According to DFT (r2SCAN), the (1 1 0) facet of Cs$_{2}$PdF$_{6}$ (space group Fm$\bar{3}$m, #225) (9.5 Å slab) (remark: doubtful: it includes the strain energy of another functional's geometry) has a surface energy σ of 0.16 J m⁻².